According to TASK on r2SCAN geometries, SiGe (F-43m) with Sn on 3.12% of the Si sites (7.3×10²⁰ cm⁻³) (ordered alloy, periodic array of neutral dopants, at the undoped r2SCAN lattice, no spin-orbit coupling) (remark: not checked against measurements) has an energy of the conduction valley at L relative to the band edge (undoped host) of 0.541 eV and a change on doping in the energy of the conduction valley at L relative to the band edge of 0.016 eV.